| Formula | Symmetry | Functional | Cell volume per atom [Å3/atom] |
|---|---|---|---|
| rhombohedral Y2CS | No. 166 | r2SCAN meta-GGA | 19.1 |
| trigonal ZnAlPS | No. 156 | r2SCAN meta-GGA | 20.1 |